Relaxed structures from a DFT study of HF adsorbed on Si-terminated tetragonal MoSi2(112) precovered with 16.9 F per nm²

They can include metastable forms and reference structures, such as a clean host or a free molecule. Learned potentials proposed many of the starting structures, and made any amorphous part.

A slab (F22HMo24Si60), relaxed in rev-vdW-DF2 with the first 48 atoms held:
107
Lattice="12.8556 0 0 -3.222 9.6417 0 0 0 25" pbc="T T F"
Si 3.178 3.18 6
Si 9.606 3.18 6
Si -0.039 6.394 6
Si 6.389 6.394 6
Si 3.172 9.608 6
Si 9.6 9.608 6
Si 5.609 2.397 6.673
Si 12.036 2.397 6.673
Si 2.392 5.611 6.673
Si 8.82 5.611 6.673
Si -0.825 8.825 6.673
Si 5.603 8.825 6.673
Mo 1.581 1.583 7.321
Mo 8.009 1.583 7.321
Mo 4.793 4.797 7.321
Mo 11.22 4.797 7.321
Mo 1.576 8.011 7.321
Mo 8.004 8.011 7.321
Si 3.982 0.769 7.968
Si 10.41 0.769 7.968
Si 0.765 3.983 7.968
Si 7.193 3.983 7.968
Si 3.977 7.197 7.968
Si 10.404 7.197 7.968
Si 3.196 3.199 8.641
Si 9.624 3.199 8.641
Si -0.02 6.413 8.641
Si 6.407 6.413 8.641
Si 3.191 9.627 8.641
Si 9.619 9.627 8.641
Mo 5.597 2.385 9.289
Mo 12.024 2.385 9.289
Mo 2.38 5.599 9.289
Mo 8.808 5.599 9.289
Mo -0.836 8.813 9.289
Mo 5.591 8.813 9.289
Si 1.57 1.571 9.937
Si 7.997 1.571 9.937
Si 4.781 4.785 9.937
Si 11.209 4.785 9.937
Si 1.564 7.999 9.937
Si 7.992 7.999 9.937
Si 4 0.787 10.609
Si 10.428 0.787 10.609
Si 0.784 4.001 10.609
Si 7.212 4.001 10.609
Si 3.995 7.215 10.609
Si 10.423 7.215 10.609
Mo 3.174 3.165 11.188
Mo 9.608 3.176 11.241
Mo 6.365 6.378 11.211
Mo 3.169 9.609 11.221
Mo -0.03 6.407 11.29
Mo 9.598 9.595 11.257
Si 2.389 5.582 11.935
Si 12.008 2.335 12.001
Si 5.607 2.362 11.994
Si 8.801 5.539 11.985
Si -0.881 8.842 12.021
Si 5.525 8.82 11.962
Si 8.003 1.592 12.444
Si 1.643 1.609 12.505
Si 11.198 4.754 12.457
Si 7.928 7.928 12.526
Si 1.598 8.033 12.455
Si 4.773 4.76 12.68
Mo 4.071 0.823 13.239
Mo 10.436 0.818 13.225
Mo 0.827 4.006 13.15
Mo 7.244 4.025 13.249
Mo -2.408 7.234 13.233
Mo 3.994 7.212 13.178
Si 3.196 3.206 13.689
Si 6.373 6.413 13.709
Si -0.297 6.13 13.813
Si 9.036 2.672 14.286
Si 8.954 9.029 14.294
Si 2.638 9.092 14.334
Si 11.491 2.164 15.041
F 0.137 2.86 15.004
Si 5.06 8.43 15.017
F 7.288 0.297 15.109
F 10.684 3.66 15.147
Si 1.852 5.16 15.062
F 3.217 6.081 15.102
F 9.498 6.167 15.078
Si -1.468 8.614 15.083
F -0.01 9.381 15.106
F 6.387 9.398 15.07
F 6.1 3.212 15.155
F 0.744 6.612 15.264
F 0.967 0.432 15.356
Si 4.885 2.091 15.398
Si 8.137 5.255 15.388
F 8.731 2.153 15.79
F 2.251 8.487 15.789
F 8.628 8.588 15.821
F 3.782 2.948 16.233
F 7.127 6.281 16.151
F 11.451 1.665 16.546
F 1.73 4.649 16.549
F 4.964 7.953 16.522
F 5.491 1.293 16.642
F -1.47 7.983 16.564
F 8.618 4.476 16.691
F -1.082 5.317 17.022
H -1.299 6.212 17.204

A slab (F22HMo24Si60), relaxed in rev-vdW-DF2 with the first 48 atoms held:
107
Lattice="12.8556 0 0 -3.222 9.6417 0 0 0 25" pbc="T T F"
Si 3.178 3.18 6
Si 9.606 3.18 6
Si -0.039 6.394 6
Si 6.389 6.394 6
Si 3.172 9.608 6
Si 9.6 9.608 6
Si 5.609 2.397 6.673
Si 12.036 2.397 6.673
Si 2.392 5.611 6.673
Si 8.82 5.611 6.673
Si -0.825 8.825 6.673
Si 5.603 8.825 6.673
Mo 1.581 1.583 7.321
Mo 8.009 1.583 7.321
Mo 4.793 4.797 7.321
Mo 11.22 4.797 7.321
Mo 1.576 8.011 7.321
Mo 8.004 8.011 7.321
Si 3.982 0.769 7.968
Si 10.41 0.769 7.968
Si 0.765 3.983 7.968
Si 7.193 3.983 7.968
Si 3.977 7.197 7.968
Si 10.404 7.197 7.968
Si 3.196 3.199 8.641
Si 9.624 3.199 8.641
Si -0.02 6.413 8.641
Si 6.407 6.413 8.641
Si 3.191 9.627 8.641
Si 9.619 9.627 8.641
Mo 5.597 2.385 9.289
Mo 12.024 2.385 9.289
Mo 2.38 5.599 9.289
Mo 8.808 5.599 9.289
Mo -0.836 8.813 9.289
Mo 5.591 8.813 9.289
Si 1.57 1.571 9.937
Si 7.997 1.571 9.937
Si 4.781 4.785 9.937
Si 11.209 4.785 9.937
Si 1.564 7.999 9.937
Si 7.992 7.999 9.937
Si 4 0.787 10.609
Si 10.428 0.787 10.609
Si 0.784 4.001 10.609
Si 7.212 4.001 10.609
Si 3.995 7.215 10.609
Si 10.423 7.215 10.609
Mo 3.166 3.172 11.24
Mo 9.593 3.182 11.23
Mo -0.035 6.389 11.231
Mo 6.389 6.397 11.24
Mo 3.169 9.607 11.226
Mo 9.61 9.614 11.276
Si -0.823 8.755 11.915
Si 5.542 8.794 11.936
Si 5.543 2.354 12.019
Si 11.952 2.397 11.995
Si 2.349 5.537 12.049
Si 8.798 5.542 12.026
Si 1.569 1.592 12.448
Si 7.975 1.616 12.43
Si 1.623 8.007 12.43
Si 7.992 7.969 12.428
Si -1.606 4.817 12.47
Si 4.811 4.82 12.467
Mo 3.973 0.741 13.232
Mo 10.378 0.777 13.205
Mo 7.214 4.03 13.241
Mo -2.385 7.242 13.174
Mo 4.02 7.258 13.191
Mo 0.779 3.974 13.265
Si 9.345 9.317 13.806
Si -0.497 5.937 14.33
Si 5.96 6.015 14.279
Si 2.556 2.382 14.447
Si 9.013 2.498 14.386
Si 2.673 9.012 14.389
Si -0.641 8.697 14.556
Si 5.771 8.732 14.559
F 7.011 7.361 14.946
F 6.047 3.185 15.015
F 3.058 6.306 15.019
F 9.44 6.458 15.04
F 0.55 7.233 14.953
Si 5.212 1.753 15.07
F -0.381 2.985 15.058
F 10.022 4.063 15.14
Si 2.152 4.925 15.096
Si 8.59 5.033 15.056
F 6.741 0.873 15.154
Si 11.536 1.617 15.191
F 3.559 3.945 15.277
F 0.072 0.556 15.439
F -0.971 5.564 15.829
F 5.492 5.645 15.786
F 2.054 2.078 15.949
F 8.574 2.249 15.924
F 2.367 8.567 15.917
F -0.968 8.857 16.117
F 5.477 8.932 16.141
F 4.827 1.735 16.608
F 1.666 4.981 16.604
F 8.132 5.014 16.573
F 11.088 1.721 16.705
F 8.176 8.498 17.182
H 7.295 8.616 17.478

A slab (F22HMo24Si60), relaxed in rev-vdW-DF2 with the first 48 atoms held:
107
Lattice="12.8556 0 0 -3.222 9.6417 0 0 0 25" pbc="T T F"
Si 3.178 3.18 6
Si 9.606 3.18 6
Si -0.039 6.394 6
Si 6.389 6.394 6
Si 3.172 9.608 6
Si 9.6 9.608 6
Si 5.609 2.397 6.673
Si 12.036 2.397 6.673
Si 2.392 5.611 6.673
Si 8.82 5.611 6.673
Si -0.825 8.825 6.673
Si 5.603 8.825 6.673
Mo 1.581 1.583 7.321
Mo 8.009 1.583 7.321
Mo 4.793 4.797 7.321
Mo 11.22 4.797 7.321
Mo 1.576 8.011 7.321
Mo 8.004 8.011 7.321
Si 3.982 0.769 7.968
Si 10.41 0.769 7.968
Si 0.765 3.983 7.968
Si 7.193 3.983 7.968
Si 3.977 7.197 7.968
Si 10.404 7.197 7.968
Si 3.196 3.199 8.641
Si 9.624 3.199 8.641
Si -0.02 6.413 8.641
Si 6.407 6.413 8.641
Si 3.191 9.627 8.641
Si 9.619 9.627 8.641
Mo 5.597 2.385 9.289
Mo 12.024 2.385 9.289
Mo 2.38 5.599 9.289
Mo 8.808 5.599 9.289
Mo -0.836 8.813 9.289
Mo 5.591 8.813 9.289
Si 1.57 1.571 9.937
Si 7.997 1.571 9.937
Si 4.781 4.785 9.937
Si 11.209 4.785 9.937
Si 1.564 7.999 9.937
Si 7.992 7.999 9.937
Si 4 0.787 10.609
Si 10.428 0.787 10.609
Si 0.784 4.001 10.609
Si 7.212 4.001 10.609
Si 3.995 7.215 10.609
Si 10.423 7.215 10.609
Mo 3.166 3.173 11.24
Mo 9.593 3.182 11.23
Mo -0.035 6.388 11.231
Mo 6.389 6.398 11.242
Mo 3.169 9.607 11.226
Mo 9.611 9.614 11.272
Si -0.822 8.755 11.914
Si 5.541 8.795 11.938
Si 5.542 2.355 12.021
Si 11.952 2.397 11.994
Si 8.799 5.542 12.025
Si 2.347 5.536 12.052
Si 1.569 1.591 12.449
Si 7.972 1.616 12.43
Si 1.624 8.006 12.431
Si 7.992 7.969 12.431
Si -1.605 4.816 12.471
Si 4.811 4.822 12.469
Mo 3.972 0.741 13.23
Mo 10.378 0.776 13.202
Mo 7.214 4.035 13.241
Mo -2.384 7.242 13.172
Mo 4.023 7.258 13.194
Mo 0.776 3.972 13.267
Si 9.353 9.322 13.794
Si -0.498 5.935 14.333
Si 5.96 6.018 14.288
Si 9.017 2.505 14.373
Si 2.672 9.014 14.39
Si 2.553 2.377 14.452
Si -0.639 8.697 14.554
Si 5.78 8.73 14.566
F 0.551 7.231 14.95
F 6.046 3.185 15.013
F 3.057 6.298 15.019
F 9.435 6.466 15.041
F 7.007 7.394 15.006
Si 5.208 1.755 15.08
F -0.39 2.957 15.081
F 10.026 4.07 15.135
Si 2.145 4.922 15.104
Si 8.591 5.034 15.056
F 6.735 0.875 15.155
Si 11.52 1.597 15.201
F 3.546 3.932 15.287
F 0.032 0.503 15.476
F -0.974 5.567 15.832
F 5.487 5.638 15.788
F 2.03 2.059 15.942
F 8.576 2.257 15.909
F 2.368 8.562 15.914
F -0.973 8.849 16.114
F 5.45 8.967 16.138
F 4.794 1.744 16.604
F 1.656 4.982 16.608
F 8.135 5.022 16.572
F 11.06 1.656 16.715
H 7.864 0.267 17.697
F 7.278 0.754 18.24

A slab (F22HMo24Si60), relaxed in rev-vdW-DF2 with the first 48 atoms held:
107
Lattice="12.8556 0 0 -3.222 9.6417 0 0 0 25" pbc="T T F"
Si 3.178 3.18 6
Si 9.606 3.18 6
Si -0.039 6.394 6
Si 6.389 6.394 6
Si 3.172 9.608 6
Si 9.6 9.608 6
Si 5.609 2.397 6.673
Si 12.036 2.397 6.673
Si 2.392 5.611 6.673
Si 8.82 5.611 6.673
Si -0.825 8.825 6.673
Si 5.603 8.825 6.673
Mo 1.581 1.583 7.321
Mo 8.009 1.583 7.321
Mo 4.793 4.797 7.321
Mo 11.22 4.797 7.321
Mo 1.576 8.011 7.321
Mo 8.004 8.011 7.321
Si 3.982 0.769 7.968
Si 10.41 0.769 7.968
Si 0.765 3.983 7.968
Si 7.193 3.983 7.968
Si 3.977 7.197 7.968
Si 10.404 7.197 7.968
Si 3.196 3.199 8.641
Si 9.624 3.199 8.641
Si -0.02 6.413 8.641
Si 6.407 6.413 8.641
Si 3.191 9.627 8.641
Si 9.619 9.627 8.641
Mo 5.597 2.385 9.289
Mo 12.024 2.385 9.289
Mo 2.38 5.599 9.289
Mo 8.808 5.599 9.289
Mo -0.836 8.813 9.289
Mo 5.591 8.813 9.289
Si 1.57 1.571 9.937
Si 7.997 1.571 9.937
Si 4.781 4.785 9.937
Si 11.209 4.785 9.937
Si 1.564 7.999 9.937
Si 7.992 7.999 9.937
Si 4 0.787 10.609
Si 10.428 0.787 10.609
Si 0.784 4.001 10.609
Si 7.212 4.001 10.609
Si 3.995 7.215 10.609
Si 10.423 7.215 10.609
Mo 3.166 3.173 11.241
Mo 9.593 3.181 11.229
Mo -0.034 6.388 11.232
Mo 6.389 6.397 11.24
Mo 3.168 9.607 11.227
Mo 9.611 9.614 11.277
Si -0.822 8.756 11.91
Si 5.54 8.794 11.942
Si 5.543 2.354 12.02
Si 11.952 2.396 11.996
Si 2.35 5.537 12.05
Si 8.796 5.54 12.023
Si 1.57 1.594 12.447
Si 7.975 1.617 12.431
Si 1.625 8.006 12.431
Si 7.989 7.966 12.428
Si -1.607 4.815 12.468
Si 4.813 4.822 12.47
Mo 3.969 0.741 13.235
Mo 10.379 0.776 13.202
Mo 7.213 4.031 13.242
Mo -2.384 7.242 13.17
Mo 4.022 7.257 13.192
Mo 0.778 3.976 13.267
Si 9.347 9.317 13.795
Si -0.5 5.936 14.325
Si 5.965 6.022 14.291
Si 2.557 2.386 14.449
Si 9.011 2.494 14.388
Si 2.68 9.013 14.39
Si -0.639 8.687 14.546
Si 5.785 8.731 14.579
F 6.044 3.187 15.014
F 3.056 6.308 15.022
F 9.438 6.447 15.016
F 0.547 7.24 14.955
F 7.012 7.382 14.996
Si 5.211 1.754 15.072
F -0.396 2.998 15.069
F 10.024 4.059 15.137
Si 2.15 4.928 15.096
Si 8.588 5.025 15.056
F 6.739 0.878 15.151
Si 11.534 1.619 15.179
F 3.557 3.946 15.275
F 0.112 0.585 15.383
F -0.978 5.58 15.829
F 5.489 5.636 15.788
F 8.58 2.249 15.928
F 2.363 8.572 15.916
F 2.063 2.08 15.955
F -0.974 8.834 16.128
F 5.436 8.966 16.128
F 4.825 1.736 16.609
F 1.661 4.983 16.603
F 8.136 5.013 16.573
F 11.116 1.65 16.703
F 9.351 8.176 17.244
H -2.581 8.34 17.228

A slab (F22HMo24Si60), relaxed in rev-vdW-DF2 with the first 48 atoms held:
107
Lattice="12.8556 0 0 -3.222 9.6417 0 0 0 25" pbc="T T F"
Si 3.178 3.18 6
Si 9.606 3.18 6
Si -0.039 6.394 6
Si 6.389 6.394 6
Si 3.172 9.608 6
Si 9.6 9.608 6
Si 5.609 2.397 6.673
Si 12.036 2.397 6.673
Si 2.392 5.611 6.673
Si 8.82 5.611 6.673
Si -0.825 8.825 6.673
Si 5.603 8.825 6.673
Mo 1.581 1.583 7.321
Mo 8.009 1.583 7.321
Mo 4.793 4.797 7.321
Mo 11.22 4.797 7.321
Mo 1.576 8.011 7.321
Mo 8.004 8.011 7.321
Si 3.982 0.769 7.968
Si 10.41 0.769 7.968
Si 0.765 3.983 7.968
Si 7.193 3.983 7.968
Si 3.977 7.197 7.968
Si 10.404 7.197 7.968
Si 3.196 3.199 8.641
Si 9.624 3.199 8.641
Si -0.02 6.413 8.641
Si 6.407 6.413 8.641
Si 3.191 9.627 8.641
Si 9.619 9.627 8.641
Mo 5.597 2.385 9.289
Mo 12.024 2.385 9.289
Mo 2.38 5.599 9.289
Mo 8.808 5.599 9.289
Mo -0.836 8.813 9.289
Mo 5.591 8.813 9.289
Si 1.57 1.571 9.937
Si 7.997 1.571 9.937
Si 4.781 4.785 9.937
Si 11.209 4.785 9.937
Si 1.564 7.999 9.937
Si 7.992 7.999 9.937
Si 4 0.787 10.609
Si 10.428 0.787 10.609
Si 0.784 4.001 10.609
Si 7.212 4.001 10.609
Si 3.995 7.215 10.609
Si 10.423 7.215 10.609
Mo 3.166 3.172 11.24
Mo 9.593 3.182 11.23
Mo -0.035 6.389 11.231
Mo 6.389 6.397 11.24
Mo 3.169 9.607 11.226
Mo 9.611 9.614 11.276
Si -0.823 8.755 11.915
Si 5.542 8.794 11.936
Si 5.543 2.354 12.019
Si 11.952 2.397 11.995
Si 2.349 5.537 12.049
Si 8.798 5.542 12.026
Si 1.569 1.591 12.448
Si 7.975 1.617 12.43
Si 1.623 8.006 12.43
Si 7.992 7.969 12.428
Si -1.606 4.817 12.47
Si 4.811 4.82 12.467
Mo 3.973 0.741 13.232
Mo 10.378 0.777 13.205
Mo 7.214 4.03 13.242
Mo -2.385 7.243 13.175
Mo 4.021 7.258 13.191
Mo 0.779 3.974 13.265
Si 9.345 9.317 13.805
Si -0.497 5.937 14.33
Si 5.96 6.016 14.28
Si 2.557 2.382 14.447
Si 9.013 2.497 14.386
Si 2.673 9.012 14.388
Si -0.641 8.697 14.556
Si 5.771 8.732 14.561
F 7.012 7.362 14.948
F 6.047 3.185 15.015
F 3.058 6.305 15.018
F 9.44 6.459 15.04
F 0.551 7.233 14.952
Si 5.212 1.753 15.07
F -0.381 2.985 15.059
F 10.022 4.064 15.141
Si 2.151 4.925 15.096
Si 8.591 5.033 15.055
F 6.741 0.874 15.155
Si 11.536 1.616 15.191
F 3.559 3.945 15.276
F 0.074 0.557 15.437
F -0.97 5.565 15.829
F 5.492 5.645 15.786
F 2.055 2.078 15.949
F 8.575 2.25 15.925
F 2.367 8.567 15.916
F -0.968 8.856 16.117
F 5.473 8.933 16.14
F 4.827 1.736 16.608
F 1.666 4.981 16.604
F 8.131 5.015 16.572
F 11.09 1.717 16.706
F 8.202 8.492 17.176
H 7.338 8.596 17.521
